Calculated properties

When Cs$_{2}$InH$_{5}$ (P4/mmm, no. 123) (+2% strain along the [110] axis, no transverse cell relaxation) is calculated with PBEsol, the hole effective mass (harmonic mean over directions) is 0.690 m0, the ΔE vs. the undeformed cell is 0.259 meV atom⁻¹ and the stress along the uniaxial loading direction (positive for tension) is 0.447 GPa.
We ran MACE-MPA-0+D3(BJ) (machine-learned potential) on BeCuGaS$_{3}$ (Cc, no. 9) and found that its formation energy from the elements is -0.8 eV/atom.
When BeMnTe$_{2}$ (I$\bar{4}$2d, no. 122) is calculated with MACE-MPA-0 (machine-learned potential) (remark: not the ground state), the frequency of the lowest Γ-point optical mode (negative values denote imaginary frequencies) is 61.31 cm^-1.
When C$_{7}$H$_{9}$NO$_{2}$Se (P1, no. 1) (in the unit cell of C$_{7}$H$_{9}$NO$_{2}$S) is calculated with HISS (remark: doubtful), the electron effective mass m* is 2.13 m0.
When iron distannide (Fddd, no. 70) is calculated with PBEsol, the net magnetic moment μ is 0.5 μ_B/atom.
When VInF3 (Pm-3m) is calculated with TASK, the net magnetic moment μ is 0.0 μ_B/atom.
We ran HSE06 on Ba$_{2}$TiBiSe$_{6}$ (R$\bar{3}$, no. 148) (in the unit cell of Sr$_{2}$TiBiSe$_{6}$) and found that its calculated VBM–CBM gap is 0.0 eV.
We ran PET-OMat-S (machine-learned potential) on MoMnAs (P$\bar{4}$3m, no. 215) and found that its Voigt–Reuss–Hill shear modulus is 59.06 GPa, its Young's modulus E in the Hill approximation is 159.2 GPa, its highest Γ-point phonon frequency of the simulation cell is 316.2 cm^-1, its energy relative to the ordered F$\bar{4}$3m structure is 222.3 meV atom⁻¹, its Poisson's ratio (Hill) is 0.347 and its aggregate compressional wave velocity V$_{P}$ is 5.632 km/s.
When InAl3As2P2 (P3m1) (-1.5% uniaxial strain along [11-20]) is calculated with HSE06, the calculated smallest direct gap is 2.399 eV, the hole effective mass (harmonic mean over directions) is 0.338 m0, the ΔE vs. the undeformed cell is 1.885 meV atom⁻¹ and the stress along the uniaxial loading direction (positive for tension) is -1.766 GPa.
When Sn$_{3}$CuAu$_{2}$ (R$\bar{3}$c, no. 167) is calculated with PBEsol, the atomic volume is 21 Å^3/atom.
When In$_{3}$Y$_{4}$BN$_{8}$ (P3m1, no. 156) (P = 5 GPa) is calculated with HSE06, the calculated smallest direct gap is 1.208 eV.
We ran Stillinger-Weber (force field) on Zn$_{2}$Hg$_{2}$STe$_{3}$ (R3m, no. 160) (remark: without LO-TO splitting) and found that its highest phonon wavenumber at q = 0 (without LO–TO splitting) is 392 cm^-1.
When Sr$_{4}$HgPb$_{2}$ (R$\bar{3}$m, no. 166) is calculated with AM05 (remark: doubtful: it includes the strain energy of another functional's geometry), the formation energy from the elements is -0.6 eV/atom.
We ran PET-OMat-S (machine-learned potential) on Ti$_{4}$Mn$_{3}$Fe (P4/mmm, no. 123) and found that its frequency of the lowest Γ-point optical mode (negative values denote imaginary frequencies) is 76.27 cm^-1.
When Hf$_{2}$TaGe$_{6}$ (C222, no. 21) is calculated with r2SCAN, the calculated VBM–CBM gap is 0.0 eV.
When Cd$_{2}$GeSiAs$_{4}$ (I$\bar{4}$2m, no. 121) is calculated with LDA, the electronic DOS in a window of about ±0.2 eV centered on the Fermi energy is 0.216 states/eV per atom.